KLa2Ga3GeAs4O2 [P21/m, #11] / HSE06 / net magnetic moment: 0.00 μB/atom
CrMoF6 [R-3] / r2SCAN+U+rVV10 / volume: 12.3 Å³/atom
AlAsO4 [Cmmm, #65] / an optimally tuned hybrid (PBE-based) / tuned share of exact exchange at short range: 26.9 % / spread of the Wannier function that it's tuned on: 0.76 Å²
gamma-MnS / r2SCAN+rVV10 / formation energy: -1.10 eV/atom; vs measured: MnS (Fm-3m): formation enthalpy -207.1 kJ/mol (298 K, HF solution calorimetry)
Cu3Fe4AuO8 [R-3m, #166] / PBE0 / volume: 11.7 Å³/atom
Ag2BeGeTe4 [I-4, #82], temperature: 300, bands: hse06, carriers: electrons, doping: 19 / AMSET without the carriers' screening of phonons (r2SCAN's bands fitted to HSE06's, with spin-orbit coupling) / Seebeck coefficient with 10¹⁹ electrons per cm³ at 300 K by AMSET: -214 μV/K / peak power factor with electrons at 300 K by AMSET: 13.6 μW/(cm K²) / peak power factor with electrons at 300 K by AMSET along the best axis: 14.3 μW/(cm K²) / ratio of the best axis's peak power factor with electrons at 300 K by AMSET to the worst axis's at that doping: 1.2 / peak figure of merit with electrons at 300 K for an assumed lattice: 0.34
Hf2GeO6 [P42/mnm] / HSE06 / net magnetic moment: 0.00 μB/atom
Ba2CuBi [Fm-3m, #225], temperature: 300, bands: hse06, carriers: electrons, doping: 19 / phonons at Γ and the response to a field (r2SCAN+rVV10) / static permittivity, as AMSET was given it: 34.3 / polar phonon's effective energy: 13 meV